When the gas-phase reaction Al(C2H5)2F → Al(C2H5)F + C2H5 is calculated with ωB97M-V//PBE0-D3(BJ) (remark: not checked against measurements), the molar reaction enthalpy at 298 K is 327.8 kJ/mol.
When a C atom (in C10H30N5Ta; bonded to 3 H and N; one of 10 alike) of reacted Ta(NMe2)5 (split into C8H24N4Ta (on Ga and O) and C2H6N (on Ga)) on bare, unpassivated amorphous InGaZnO4 (adsorption density 0.86 nm⁻²) is calculated with PBEsol ΔSCF on r²SCAN+rVV10 geometries (remark: not checked against measurements; one small patch, and a learned potential made the glass; other products may be lower), the core-level C 1s binding-energy shift (relative to C bonded to 3 H and N in gaseous Ta(NMe2)5) is 0.48 eV.
We ran RPBE//r²SCAN+rVV10 on the reaction GeH2* → GeH* + H* (decomposition of an adsorbed fragment; the group's H moves to a surface Ge atom that is bonded to its site) bridging neighbouring atoms of two dimers in one row (Si and Si) on otherwise clean Si0.5Ge0.5(001)-2×1, strained to the lattice of Si (−2.0%) (2.36 nm² cell) (remark: r2SCAN+rVV10 missed its lab check on barriers; a state with two lone dangling bonds may have a lower, spin-polarized form; one random arrangement of the alloy; other bonds change too) and found that its Ea,rev is 0.95 eV.
When a Cu_Si center in α-quartz SiO2 (charge -2, spin 1/2, about C2 symmetry, nucleus: O with 2 Si at 1.61 to 1.65 Å, 4.4 Å from the atom with the most spin, mean of 2 alike) is calculated with PBEsol on HSE06 geometries, the ¹⁷O isotropic hyperfine coupling constant is -0.63 MHz, the ¹⁷O dipolar hyperfine coupling T (A∥ = a_iso + 2T) is -0.86 MHz, the nuclear quadrupole coupling constant of ¹⁷O is -4.62 MHz and the site spin magnetisation (Voronoi-cell integration) is 0.004 electrons.
When interstitial H near the interface of SiO2 on Si(001) under 1.5% biaxial compression (8.3 Å into the Si from interface 1, bonded to 2 Si at charge +1, bonded to 1 Si at charge -1) is calculated with TASK (remark: one site in one model; the same calculation in HSE06 missed its lab check), the E(+1/-1) − EV, with EV of Si is 0.50 eV.
We ran r²SCAN+rVV10 on the reaction Si-Si + NH3 → Si-NH2 + H-Si of one molecule with one Si-Si bond in a-SiC:H with 42 at.% H (modeled as Si40C44H60) (at one 2.39 Å bond picked for a low product, with the attacked Si bonded to 1 H, 2 C and 1 Si, and the leaving Si to 2 C and 2 Si at angles of 95°, 115° and 130° to the bond) (remark: not checked against measurements; the glass is a bond-switching model; other bonds change too) and found that its pre-reaction complex (PRC) formation energy from the free gas molecule and the empty glass host is -0.11 eV.
We ran r2SCAN meta-GGA on 7.6×10²⁰ cm⁻³ Al-doped SiC (polytype 3C, F-43m, Si-site dopant fraction 1.56%) (non-SOC calculation, ordered array of neutral impurities, host at its undoped r2SCAN lattice constants) (remark: not checked against measurements) and found that its dopant-induced VB edge shift (host-core reference) is 0.070 eV, its Bloch character retained by the valence band edge is 90 %, its Al contribution to the valence band maximum is 1.8 %, its doping-induced conduction band edge shift (aligned at the host cores) is 0.040 eV, its retained spectral weight at the conduction band minimum (CBM) is 100 % and its Al character of the CBM is 0.7 %.
When an isolated pair of neutral V and Lu atoms (lowest electronic state found, relative to the separate atoms) is calculated with scalar-relativistic CCSD(T) (remark: not checked against measurements), the potential energy of interaction with the atoms 0.35 Å apart is 6065.9 eV, the potential energy of interaction with the atoms 0.4 Å apart is 4120.3 eV, the potential energy of interaction with the atoms 0.45 Å apart is 2852.5 eV, the potential energy of interaction with the atoms 0.5 Å apart is 2026.9 eV, the potential energy of interaction with the atoms 0.6 Å apart is 1093.6 eV and the potential energy of interaction with the atoms 0.7 Å apart is 617.7 eV.
When an In atom (bonded to 5 O; to 6 O without the defect; 2.45 Å from the defect) at an O vacancy (charge +2; the missing O was bonded to 4 In; nearest metals In at 2.1 Å, In at 2.2 Å, In at 2.4 Å, In at 2.8 Å and In at 3.6 Å) in amorphous In-Zn-O with In:Zn = 5:1 is calculated with r2SCAN meta-GGA (remark: such values missed their lab check, which had only other elements; a learned potential made the glass), the C_Q(¹¹⁵In) is -216 MHz and the electric field gradient asymmetry parameter is 0.80.
We ran r²SCAN ΔSCF on r²SCAN+rVV10 geometries on an O atom (in ClMoO2; bonded to Mo, and to In of the surface; one of 2 alike) of the adsorbed product of the step O-H* + MoO2Cl2 → O-MoO2Cl* + HCl on hydroxylated (111) surface of bixbyite-type In2O3 with a bridging OH coverage of 3.4 nm⁻² (adsorption density 0.56 nm⁻²) (remark: not checked against measurements; the product may have lower forms) and found that its initial-state component of the O 1s binding energy shift with respect to O bound to Mo in gaseous MoO2Cl2 is -1.15 eV.
We ran PBE0-D3(BJ) on r²SCAN+rVV10 geometries on the reaction Si-N + H2O → Si-OH + H-N of one molecule with one Si-N bond in hydrogenated amorphous silicon nitride (SiN:H) with 20% H (modelled as Si44N62H26) (at one 1.8 Å bond picked as typical, with the attacked Si bonded to 4 N, and the leaving N to 3 Si at angles of 113° and 140° to the bond) (remark: not checked against measurements; the glass is a bond-switching model; includes a lasting rearrangement of the glass) and found that its pre-reaction complex (PRC) formation energy from the free gas molecule and the empty glass host is -0.32 eV.
We ran r2SCAN meta-GGA on HfO2 (Pca2₁) ((111)-oriented film, ε = -1% (biaxial), monodomain, x1 along the long cell axis, x3 along P referenced to fluorite) (remark: not checked against measurements) and found that its stiffness matrix element C11 is 423 GPa, its stiffness matrix element C22 is 428 GPa, its stiffness matrix element C33 is 416 GPa, its stiffness matrix element C23 is 141 GPa, its stiffness matrix element C13 is 127 GPa and its stiffness matrix element C12 is 166 GPa.
We ran PBEsol ΔSCF on r²SCAN+rVV10 geometries on an O atom (bonded to C, and to Zr of the surface; O-C 1.17 Å, O-surface Zr 2.44 Å; one of 2 alike) of intact adsorbed Mo(CO)6 on clean m-ZrO2(-111) (adsorption density 0.75 nm⁻²) (remark: not checked against measurements) and found that its core-level O 1s binding-energy shift (relative to O bonded to C in gaseous hexacarbonylmolybdenum) is -1.82 eV.
When the adsorbed TaI3 species on the N-terminated (10-11) facet of ε-phase TaN is calculated with RPBE//rev-vdW-DF2 (remark: the same calculation in rev-vdW-DF2 missed its lab check on binding energies; some starts fell apart, so it may be short-lived), the ΔG of adsorption at 200 °C and a pressure of 10 Pa, harmonic adsorbate model is -3.11 eV, the ΔG of adsorption at 300 °C and a pressure of 10 Pa, harmonic adsorbate model is -2.80 eV and the ΔG of adsorption at 400 °C and a pressure of 10 Pa, harmonic adsorbate model is -2.50 eV.
We ran ωB97M-V/SMD//B3LYP-D4 with 12 explicit outer waters on the aqueous half-reaction [Ce(H2PO4)(H2O)8]³⁺ + e⁻ ⇌ [Ce(H2PO4)(H2O)7]²⁺ + H2O (ligand, in any protonation state: phosphate) (remark: the method's mean absolute error on like measurements is 0.19 V) and found that its standard electrode potential vs SHE is 2.11 V.
When a surface Mg atom (bonded to 5 O, and to N of the adsorbate; 0.1 Å above the adsorbate-free surface's top heavy atom) beside intact adsorbed NH3 on bare, unpassivated (100) MgO (adsorption density 0.71 nm⁻²) is calculated with HSE06 ΔSCF on r²SCAN+rVV10 geometries (remark: its calibration, in a metal, may not carry over), the EB(Mg 2p3/2) (adsorbate-free surface E_vac = 0, calibrated to one experimental line) is 53.60 eV.
When the gas-phase dissociative ionization e⁻ + Mo(cod)(CO)3 → Mo(CO)3 + cod⁺ + 2 e⁻ (cod: 1,5-cyclooctadiene) is calculated with ωB97M-V//ωB97X-D3(BJ) (remark: not checked against measurements), the minimum energy thermochemically required for the reaction at 0 K is 10.84 eV.
We ran r2SCAN meta-GGA on an O atom (bonded to 1 In and 2 Ga; 3.86 Å from the defect) at an O vacancy holding one H (charge -1; as H on metal; the missing O was bonded to 3 Ga; nearest metals Ga at 1.4 Å, Zn at 2.0 Å, Ga at 2.3 Å, Zn at 3.0 Å and Ga at 3.2 Å) in amorphous In-Ga-Zn-O (In:Ga:Zn = 1:2:1) (remark: not checked against measurements; a learned potential made the glass; metals trap two of the electrons, and in HSE06 such forms are almost never as stable as charge +1; without the cell's charged background, about 0.2 eV higher per unit of positive charge; with the core hole its sign may differ) and found that its O 1s binding energy shift in the initial-state approximation, relative to the O mean in the pristine film is -0.08 eV and its O 1s binding energy shift in the initial-state approximation, relative to the same atom without the defect is 0.11 eV.
We ran r2SCAN meta-GGA on an In atom (neighbours O at 2.13, 2.13, 2.14, 2.17 and 2.19 Å; nearest metal In at 3.22 Å; 4.53 Å from the defect) at an O vacancy (charge +1; the missing O was bonded to 2 Ga and 1 Zn; nearest metals Ga at 1.8 Å, Zn at 2.0 Å, In at 2.5 Å, Ga at 3.0 Å and Zn at 3.2 Å) in amorphous In-Ga-Zn-O (In:Ga:Zn = 2:3:1) (remark: a learned potential made the glass; it may ionize in a larger cell; this form is never the stable one in HSE06) and found that its s contribution to the local spin moment in the PAW sphere is 0.006 electrons, its spin-up minus spin-down p occupancy of the atom's PAW sphere is 0.002 electrons and its local d spin magnetization in the PAW sphere is 0.001 electrons.
When a surface Si atom (bonded to 3 Si, and to Si of the adsorbate; 0.4 Å below the adsorbate-free surface's top heavy atom; one of 2 alike) beside intact adsorbed SiCl2 on clean Si(100)-p(2×2) with buckled dimers (adsorption density 0.85 nm⁻²) is calculated with r²SCAN on r²SCAN+rVV10 geometries (remark: at best metastable, as a reacted form is lower), the ground-state Bader charge of Si is -0.10 e, the Bader atomic charge q(Si) in the core-hole final state, hole charge counted is -1.32 e and the highest minus lowest initial-state Si 2p3/2 core-level shift (CLS) among like atoms is 0.11 eV.
We ran PBE0-D3(BJ) on the gas-phase reaction PH2Ph → PH + C6H6 (remark: not checked against measurements; a structure keeps a stray imaginary mode; the products need a change of spin) and found that its one-step enthalpy of the transition state relative to the reactants at 298 K is 230.0 kJ/mol and its Δ‡S (one step, 298 K, 1 bar) is -5 J/(mol K).
We ran rev-vdW-DF2 on Mo(NH3)Cl2 on Mo/N-terminated β-Mo2N(001) and found that its net charge of the adsorbed species by Bader analysis is -0.42 e, its work function shift on adsorption at 1 adsorbate per 1.08 nm² is -0.82 eV and its highest unscaled harmonic adsorbate frequency ω_max is 3456 cm^-1.
When Ag3 Sb1 (Pmmn) (at the r2SCAN equilibrium geometry, lattice constants ordered a < c < b) is calculated with r²SCAN + Boltzmann transport with a constant relaxation time (remark: this method missed its lab check on Hall coefficients for a constant mean free path; a component's sign depends on the scattering that is assumed), the low-field ordinary Hall constant at 295 K for a field applied along the a direction (positive if hole-like) is -21.7 ×10⁻¹⁰ m³/C, the initial slope dρ_H/dB of the ordinary Hall resistivity for B ∥ b at 295 K (negative if electron-like) is -0.372 ×10⁻¹⁰ m³/C, the 295 K low-field ordinary Hall coefficient (B along c, electrons negative, holes positive) is -2.91 ×10⁻¹⁰ m³/C and the ordinary Hall effect (OHE) coefficient averaged over orientations at 295 K (weak field, negative for electrons) is -8.32 ×10⁻¹⁰ m³/C.
We ran rev-vdW-DF2 on parallel-stacked bilayer MoS2 at the midpoint of the sliding path from AbA BcB to AbA CaC (+4% in-plane biaxial strain, sites labeled bottom to top, uppercase for anions and lowercase for cations) (remark: not checked against measurements; sensitive to the choice of valence shells) and found that its total energy minus that of the AbA BcB stacking sequence is 18.83 meV per unit cell and its interlayer gap Δz between the interfacial atomic planes is 3.077 Å.